First-principles data

With DD-r²SCANH with spin-orbit coupling, we obtain for Li2S4SiSn (space group I-42m) a difference between the lowest direct and fundamental band gaps (E_dir − E_g) in DD-r2SCANH of 0.03 eV. Calculations on dimorphite (tetraarsenic trisulfide) (space group Pnma) with DD-r²SCANH with spin-orbit coupling yield a difference between the lowest direct and fundamental band gaps (E_dir − E_g) in DD-r2SCANH of 0.07 eV. Calculations on barium zincate (space group P3121) with DD-r²SCANH with spin-orbit coupling yield a difference between the lowest direct and fundamental band gaps (E_dir − E_g) in DD-r2SCANH of 0.02 eV. With DD-r²SCANH with spin-orbit coupling, we obtain for CdMg2Te5Zn2 (space group C2) a difference between the lowest direct and fundamental band gaps (E_dir − E_g) in DD-r2SCANH of 0.00 eV. With DD-r²SCANH with spin-orbit coupling, we obtain for silver indium sulfide (space group Pna21) a difference between the lowest direct and fundamental band gaps (E_dir − E_g) in DD-r2SCANH of 0.00 eV. Calculations on zinc-blende GeSi (space group F-43m) with DD-r²SCANH with spin-orbit coupling yield a difference between the lowest direct and fundamental band gaps (E_dir − E_g) in DD-r2SCANH of 1.53 eV. With DD-r²SCANH with spin-orbit coupling, we obtain for BaO2Tl2 (space group R-3m) a difference between the lowest direct and fundamental band gaps (E_dir − E_g) in DD-r2SCANH of 0.18 eV. Calculations on Li2Mg2O13Si5 (space group P-1) with DD-r²SCANH yield a difference between the lowest direct and fundamental band gaps (E_dir − E_g) in DD-r2SCANH of 0.02 eV. With DD-r²SCANH with spin-orbit coupling, we obtain for Y4In4O11 (space group P1) a difference between the lowest direct and fundamental band gaps (E_dir − E_g) in DD-r2SCANH of 0.21 eV. With DD-r²SCANH with spin-orbit coupling, we obtain for indium titanate (space group Pnma) a difference between the lowest direct and fundamental band gaps (E_dir − E_g) in DD-r2SCANH of 0.03 eV. Calculations on CdS3Zn2 (space group Cc) with DD-r²SCANH with spin-orbit coupling yield a difference between the lowest direct and fundamental band gaps (E_dir − E_g) in DD-r2SCANH of 0.00 eV. Calculations on Ba3Tm4O9 (space group R32) with DD-r²SCANH (remark: 4f levels left out) yield a difference between the lowest direct and fundamental band gaps (E_dir − E_g) in DD-r2SCANH of 0.00 eV. With DD-r²SCANH with spin-orbit coupling, we obtain for Cu4O4STe (space group P213) a difference between the lowest direct and fundamental band gaps (E_dir − E_g) in DD-r2SCANH of 0.07 eV. With DD-r²SCANH with spin-orbit coupling, we obtain for Mg2CdZn2S5 (space group Cmc21) a difference between the lowest direct and fundamental band gaps (E_dir − E_g) in DD-r2SCANH of 0.00 eV. With DD-r²SCANH with spin-orbit coupling, we obtain for GeLiO4Rh (space group Imma) a difference between the lowest direct and fundamental band gaps (E_dir − E_g) in DD-r2SCANH of 0.11 eV. Calculations on NS3Sc3 (space group Pnma) with DD-r²SCANH yield a difference between the lowest direct and fundamental band gaps (E_dir − E_g) in DD-r2SCANH of 0.00 eV. With DD-r²SCANH with spin-orbit coupling, we obtain for Na2CuP (space group Cmcm) a difference between the lowest direct and fundamental band gaps (E_dir − E_g) in DD-r2SCANH of 0.19 eV. With DD-r²SCANH with spin-orbit coupling, we obtain for AsBaHZn (space group P4/nmm) a difference between the lowest direct and fundamental band gaps (E_dir − E_g) in DD-r2SCANH of 0.01 eV. With DD-r²SCANH with spin-orbit coupling, we obtain for Ag2O11Ta4 (space group R-3c) a difference between the lowest direct and fundamental band gaps (E_dir − E_g) in DD-r2SCANH of 0.05 eV. Calculations on β-strontium cyanamide with DD-r²SCANH with spin-orbit coupling yield a difference between the lowest direct and fundamental band gaps (E_dir − E_g) in DD-r2SCANH of 1.01 eV. With DD-r²SCANH with spin-orbit coupling, we obtain for Zr2ON2 (space group Ibca) a difference between the lowest direct and fundamental band gaps (E_dir − E_g) in DD-r2SCANH of 0.17 eV. With DD-r²SCANH with spin-orbit coupling, we obtain for AgKO (space group I4/mmm) a difference between the lowest direct and fundamental band gaps (E_dir − E_g) in DD-r2SCANH of 0.03 eV. Calculations on Ca2Ge5Li2O13 (space group P-1) with DD-r²SCANH with spin-orbit coupling yield a difference between the lowest direct and fundamental band gaps (E_dir − E_g) in DD-r2SCANH of 0.02 eV. Calculations on CaCd4O5 (space group P-6m2) with DD-r²SCANH with spin-orbit coupling yield a difference between the lowest direct and fundamental band gaps (E_dir − E_g) in DD-r2SCANH of 0.39 eV.